Simulation summary

According to PBEsol on HSE06 geometries, a N–vacancy defect pair (NO–VAl) in θ-aluminum(III) oxide (charge -1, spin 1/2, on the Al site with 4 O at a mean 1.77 Å and the O site with 3 Al at a mean 1.79 Å, about C1 symmetry, nucleus: Al with 3 O at 1.74 to 1.78 Å and 1 N at 1.89 Å, 1.89 Å from the atom with the most spin) (remark: this charge is never the stable one) has a quadrupole coupling constant C_Q(²⁷Al) of 11.0 MHz and a net unpaired spin inside the atomic Voronoi polyhedron of 0.010 electrons.

According to r²SCAN on HSE06 geometries, a S–S defect pair (SN–SN) in wurtzite aluminium nitride (charge -1, spin 1/2, about Cs symmetry, nucleus: Al with 3 N at 1.89 to 1.90 Å and 1 S at 2.25 Å, with the most spin) has a quadrupole coupling constant C_Q(²⁷Al) of 2.21 MHz and a net unpaired spin inside the atomic Voronoi polyhedron of 0.295 electrons.